Simulation summary

otherwise H-covered Si(110), gain peak (mostly the Si-H stretch of SiH bonded to three Si) in the infrared difference spectrum (after less before, reacting groups only, field normal to the surface, 20 cm-1 line width) of the step SiH3CH3(g) → SiH3* + CH3* (at two bonded surface atoms (bare Si and bare Si)), 1.3 nm² cell by r2SCAN+rVV10 (remark: the product may have lower forms) → harmonic frequency 2137 1/cm
hydroxylated alpha-Al$_{2}$O$_{3}$ (0001) carrying 15.3 × 10¹⁴ bridging OH/cm², gain peak (mostly the O-H stretch of hydrogen-bonded OH bonded to two Al and Ru) in the infrared difference spectrum (after less before, reacting groups only, field normal to the surface, 20 cm-1 line width) of the step Ru(chd)(CO)3 → Ru(chd)(CO)2* + CO (chd = 1,3-cyclohexadiene), 1.4 nm² surface cell by r2SCAN+rVV10 (remark: such values missed their lab check in r2SCAN+rVV10; the product may have lower forms) → harmonic frequency 3468 1/cm